| Crystal | Symmetry | Theory | Remark | Energy of mixing from BaTiO3 and BaTaO3 in the Pm-3m structure [meV/atom] |
|---|---|---|---|---|
| Ba$_3$TaTi$_2$O$_9$ | P$\bar{3}$m1 | PBEsol+U | doubtful: it includes the strain energy of another functional's geometry | -33 |